DFT results

Formula & Space group & Case & Method & Remark & Result \\
\hline
Si & - & interstitial Na ($\mathrm{Na_{i}}$), defects of charge +1 at 1 × 10²⁰ cm⁻³, no scattering by free electrons or holes & PBEsol (partly with r²SCAN force constants) + T-matrix and Boltzmann transport & the same calculation in r2SCAN missed its lab check on dopants that give free carriers & lattice thermal conductivity κ$_{L}$ at 300 K with the defect modeled as a massless force-constant perturbation 101 W/(m K) \\
alpha-Al2O3 & R-3c & C on O's site, charge -1, 1 unpaired electron, no free-carrier scattering, averaged over directions & PBEsol (partly with r²SCAN force constants) + T-matrix and Boltzmann transport & the same calculation in r2SCAN missed its lab check on dopants that give free carriers; the defect's scattering is probably a little low; leaves out scattering by the defect's spin or reorientation & lattice thermal conductivity at 300 K for a defect concentration of 1 × 10¹⁷ cm⁻³ 36.5 W/(m K); lattice component of the thermal conductivity at 300 K with 1 × 10¹⁸ defects per cm³ 36.4 W/(m K); κ$_{L}$ at 300 K with 1 × 10¹⁹ defects/cm³ 36.2 W/(m K); phononic thermal conductivity at 300 K with 1 × 10²⁰ defects per cubic centimeter 34.0 W/(m K); phonon thermal conductivity at 300 K and a defect density of 1 × 10²¹ cm⁻³ 25.1 W/(m K) \\
zinc-blende GaAs & F-43m & Ba on Ga's site, charge -1, Ba relaxed off the site, no free-carrier scattering, 1e20 defects/cm³ & PBEsol (partly with r²SCAN force constants) + T-matrix and Boltzmann transport & the same calculation in r2SCAN missed its lab check on dopants that give free carriers; the defect's scattering is probably a little low; from a small supercell, whose images affect the defect strongly; rough, as an atom is too loosely held to be harmonic & lattice thermal conductivity κ$_{L}$ at 300 K including only the force-constant perturbation of the defect 10.9 W/(m K) \\
3C-SiC & F-43m & V on C's site, charge +3, V relaxed off the site, like an interstitial beside a vacancy, no free-carrier scattering & r²SCAN + T-matrix and Boltzmann transport & this method missed its lab check on dopants that give free carriers; the defect's scattering is probably a little low; may not be converged in the phonon mesh & lattice thermal conductivity at 300 K for a defect concentration of 1 × 10¹⁷ cm⁻³ 502 W/(m K); lattice component of the thermal conductivity at 300 K with 1 × 10¹⁸ defects per cm³ 478 W/(m K); κ$_{L}$ at 300 K with 1 × 10¹⁹ defects/cm³ 358 W/(m K); phononic thermal conductivity at 300 K with 1 × 10²⁰ defects per cubic centimeter 177 W/(m K) \\
beta-Si$_{3}$N$_{4}$ & P6$_{3}$/m & Na at the Si position (NaSi), direction-averaged, q = -3, n$_{def}$ = 1e20 cm⁻³, carrier-phonon scattering not included & PBEsol (partly with r²SCAN force constants) + T-matrix and Boltzmann transport & the same calculation in r2SCAN missed its lab check on dopants that give free carriers; the defect's scattering is probably a little low; this method makes the pure crystal's conductivity far too high & lattice thermal conductivity κ$_{L}$ at 300 K including only the force-constant perturbation of the defect 49.7 W/(m K) \\
cubic BP & - & Mg at the B position (MgB), defects of charge -1 at 1 × 10²⁰ cm⁻³, no scattering by free electrons or holes & r²SCAN + T-matrix and Boltzmann transport & this method missed its lab check on dopants that give free carriers & lattice thermal conductivity κ$_{L}$ at 300 K in the mass-only approximation for defect scattering 392 W/(m K); lattice thermal conductivity κ$_{L}$ at 300 K including only the force-constant perturbation of the defect 178 W/(m K) \\
cubic diamond (C) & - & Al on a lattice site (AlC), net charge: +1, unpaired electrons: 2, free-carrier scattering omitted & PBEsol (partly with r²SCAN force constants) + T-matrix and Boltzmann transport & the same calculation in r2SCAN missed its lab check on dopants that give free carriers; leaves out scattering by the defect's spin or reorientation; rough, as its spin state depends on the k-points & lattice thermal conductivity at 300 K for a defect concentration of 1 × 10¹⁷ cm⁻³ 2300 W/(m K); lattice component of the thermal conductivity at 300 K with 1 × 10¹⁸ defects per cm³ 2150 W/(m K); κ$_{L}$ at 300 K with 1 × 10¹⁹ defects/cm³ 1510 W/(m K); phononic thermal conductivity at 300 K with 1 × 10²⁰ defects per cubic centimeter 636 W/(m K); phonon thermal conductivity at 300 K and a defect density of 1 × 10²¹ cm⁻³ 221 W/(m K) \\
InAs & - & Sb at the As position (SbAs), with 1 × 10²⁰ cm⁻³ of charge-neutral defects & r²SCAN + T-matrix and Boltzmann transport & this method missed its lab check; the host's gap nearly or wholly closes in this functional & κ$_{lat}$ at 300 K with boundary scattering (L = 20 nm) 3.10 W/(m K); κ$_{lat}$ at 300 K with boundary scattering (L = 100 nm) 6.61 W/(m K); κ$_{lat}$ at 300 K with boundary scattering (L = 1000 nm) 13.1 W/(m K) \\